Na2NbS4Tl (space group Fmm2) by r²SCAN+rVV10 -> shortest Nb–S bond length 2.27 angstrom, shortest Na–S bond length 2.76 angstrom, shortest Tl–S bond length 3.02 angstrom